Calculated properties

monoclinic Cs₃F₇U (space group Cm, no. 8) by r²SCAN+U => formation energy -3.49 eV per atom